First-principles data

monoclinic C12H30I4N2 (C2/m), at 3 GPa / HISS+SOC / CBM effective mass 1.81 m_e
rhombohedral Zn3Al2S5Se (R3), ε_biax = +3% in the (0001) plane / PBEsol / CBM effective mass 0.21 m_e
Pb4CdSe5 (I4/mmm) / revTPSS / CBM effective mass 0.20 m_e
rhombohedral Sr2SbI (R-3m) / TASK / CBM effective mass 0.42 m_e
rhombohedral CaS2C2O6H6 (R-3) / rev-vdW-DF2 / CBM effective mass 0.83 m_e
orthorhombic Cd5HgSTe5 (Pmm2) / WC / CBM effective mass 0.03 m_e
HgTlN3O6 (R3) / PBEsol / CBM effective mass 0.45 m_e
Zn4S2SeTe (P3m1) / GLLB-SC / CBM effective mass 0.16 m_e
Cs4AuH3 (Fmmm), Fmm2 order / r²SCAN / CBM effective mass 0.40 m_e
trigonal strontium metatantalate (SrTa2O6) (P-31m), ε_biax = +1.2% in the (10-10) plane / r²SCAN (remark: doubtful) / CBM effective mass 1.56 m_e
orthorhombic AlBN2 (Aem2) / r2SCAN+rVV10 / CBM effective mass 0.52 m_e
CsCrTeO6 (P312), at 5 GPa / PBEsol / CBM effective mass 0.79 m_e